DFT results

GGA-PBEsol predicts that Ru at the Σ27 (115)[11̄0] symmetric tilt grain boundary of fcc Cu (1.0 solute atoms/nm²) (remark: the same calculation in r2SCAN missed its lab check; may depend on the cell's size) has a minimum segregation energy over all sites, relative to the most stable bulk Cu site (negative if bound) of -0.19 eV.